{"formula": "a 4-atom Zn cluster on Si(100)-(2×1), with one H on each dimer atom", "case": "lowest form found, unreacted with the surface", "xc": "rev-vdW-DF2", "remark": "the same calculation in r2SCAN+rVV10 missed its lab check", "Eb/n relative to isolated adatoms (positive = attractive) [eV]": 0.08, "E_(N−1) + E1 − EN (adsorbed clusters and isolated adatom) [eV]": 0.03, "energy per metal atom referenced to the bulk phase of the metal [eV]": 0.87, "average energy per atom needed to remove all atoms of the cluster from the surface to vacuum as free atoms [eV]": 0.24, "splitting energy into 2-atom + 2-atom adsorbed clusters [eV]": 0.17}
{"formula": "Nb_2 cluster on α-cristobalite SiO2(101) (2.4 OSiMe3/nm², 2.4 OH/nm²)", "case": "lowest-lying isomer found, unreacted with the support", "xc": "rev-vdW-DF2", "remark": "the same calculation in r2SCAN+rVV10 missed its lab check; an atom lies within the surface; may include a change of the surface itself; rests on an intact structure that is metastable against reacting with the surface; the flat form isn't level", "Eb/n relative to isolated adatoms (positive = attractive) [eV]": 2.17, "E_(N−1) + E1 − EN (adsorbed clusters and isolated adatom) [eV]": 4.34}